Simulation summary

At the r²SCAN level, orthorhombic MnNi4Ga (space group Cmcm, #63) shows a cell volume per atom of 11.4 Å3/atom. At the GGA-PBE level, orthorhombic Al2VO4 (space group Imma, #74) shows a cell volume per atom of 10.1 Å3/atom. At the GGA-PBE level, monoclinic niobium oxide dichloride (NbOCl2) (space group C2/m, #12) shows a density of 3.09 g cm⁻³ and an E_coh per atom of 5.10 eV per atom. At the HSE level, ThTi2O6 (space group C2/m) shows a theoretical Eg of 4.72 eV. At the r²SCAN level, MnAlSi (space group P4/nmm) shows a net magnetization of 0.00 μB per atom. According to r2SCAN+U, orthorhombic KNiF4 (space group Cmcm, #63) has a cell volume per atom of 13.3 Å3/atom. At the an independent-particle absorption spectrum (r2SCAN+rVV10, shifted to HSE06's gap) level, HfTiN2Cl2 (space group P21/m) (gap: HSE06, wavelength: 450, thickness: 500) shows a theoretical optical absorption edge minus bandgap of 0.00 eV, a RI at 450 nm of 2.60 and a birefringence Δn at 450 nm of 0.752. At the r²SCAN level, monoclinic Na3Co3Ge2O10 (space group C2/m, #12) shows a shear modulus of 72 GPa and an elastic modulus (E) of 179 GPa. At the r²SCAN level, orthorhombic KLi2FeO3 (space group Cmcm, #63) shows a density of 3.11 g cm⁻³, a ΔE vs. competing phases of 60 meV atom⁻¹ and an E_coh per atom of 4.27 eV per atom. According to r2SCAN+U, monoclinic Rb2FeAuF6 (space group C2/m, #12) has a density of 5.14 g cm⁻³. At the HSE level, orthorhombic LiBe2O2F (space group Cmc21, #36) shows a theoretical minimum vertical gap between the valence and conduction bands of 8.50 eV, a density of 2.67 g cm⁻³ and a ΔE vs. competing phases of 89 meV atom⁻¹. According to r²SCAN, tetragonal BaReO4Cl (space group I-4, #82) has a formation energy from the elements of -2.26 eV per atom. According to r²SCAN, triclinic La8Ni2Sb5 (space group P1, #1) (NSP calculation) has a cell volume per atom of 30.7 Å3/atom. At the r2SCAN+U level, SrCo3O6 (space group Cm) shows a density of 4.99 g cm⁻³ and a ΔE vs. competing phases of 11 meV atom⁻¹. According to r²SCAN, tetragonal LiYBiSb (space group P4/nmm, #129) (NSP calculation) has a cell volume per atom of 25.6 Å3/atom. At the r2SCAN+rVV10 level, CaU3Sb2Te3 (space group P63/mcm) shows a density of 9.00 g cm⁻³, a ΔE vs. competing phases of 140 meV atom⁻¹, an E_coh per atom of 4.67 eV per atom and a DOS at the Fermi level of 0.28 per eV per atom. At the GGA-PBE level, Ba2LuOsO6 (space group Fm-3m) shows a formation energy from the elements of -2.48 eV per atom. At the HSE level, monoclinic Cs2AsF5 (space group Cm, #8) shows a theoretical minimum vertical gap between the valence and conduction bands of 6.28 eV. At the HSEsol level, tetragonal MgZn2BeTe4 (space group I-4, #82) shows a formation energy from the elements of -0.64 eV per atom. At the r²SCAN level, trigonal U5ON3 (space group P3m1, #156) shows a cell volume per atom of 15.0 Å3/atom. At the r²SCAN level, tetragonal Fe3Pd (space group P4/mmm, #123) shows a net magnetization of 2.29 μB per atom. According to r2SCAN+rVV10, trigonal KNbV2O8 (space group P-3m1, #164) has a formation energy from the elements of -2.67 eV per atom. According to r²SCAN, monoclinic LaPtO3 (space group P21/c, #14) has a formation energy from the elements of -2.19 eV per atom. At the r²SCAN level, triclinic AlSi2O5F (space group P1, #1) shows a cell volume per atom of 12.0 Å3/atom.